Simulation summary

Calculations on the first intermediate in the aqueous cleavage of the Si-O bond of Si(OSiH3)2F-OSiH3 (a cluster model of SiO2) by NH2OH (by its O) (3 further explicit waters, etchant at 1 mol/L, associative path; at this point: adduct) with ωB97M-V/SMD//B3LYP-D4 yield a Wiberg bond order between the central Si and the leaving O of 0.69, an IAO-derived charge of the silicon center of 1.89 e and an IAO atomic charge on the departing O atom of -1.02 e.

Calculations on the intermediate in the aqueous cleavage of the Si-O bond of Si(C6H5)(OH)2-OSiH3 (a cluster model of a low-k film or a silane's monolayer) by F⁻ (3 further explicit waters, etchant at 1 mol/L, associative path; at this point: adduct) with ωB97M-V/SMD//B3LYP-D4 yield a Wiberg bond order between the central Si and the leaving O of 0.52, an IAO-derived charge of the silicon center of 1.81 e, an IAO atomic charge on the departing O atom of -1.02 e and a Si-F WBO (newly formed bond) of 0.45.

Calculations on the transition state in the aqueous cleavage of the Si-O bond of Si(CH2Cl)(CH3)2-OSiH3 (a cluster model of a silylated oxide or low-k film) by water (helped by H3PO4) (3 further explicit waters, etchant at 1 mol/L, direct path with no adduct; at this point: Si-O forms, Si-O breaks and 4 H transfers) with ωB97M-V/SMD//B3LYP-D4 yield a Wiberg bond order between the central Si and the leaving O of 0.11, an IAO-derived charge of the silicon center of 1.53 e, an IAO atomic charge on the departing O atom of -0.90 e and a forming-bond Si–O Wiberg index of 0.53.

Calculations on the third intermediate in the aqueous cleavage of the Si-O bond of Si(OSiH3)3-OH (a cluster model of SiO2) by water (helped by NH3) (3 further explicit waters, etchant at 1 mol/L, associative path; at this point: adduct) with ωB97M-V/SMD//B3LYP-D4 (remark: a structure keeps a stray imaginary mode) yield a Wiberg bond order between the central Si and the leaving O of 0.44, an IAO-derived charge of the silicon center of 1.86 e and an IAO atomic charge on the departing O atom of -0.75 e.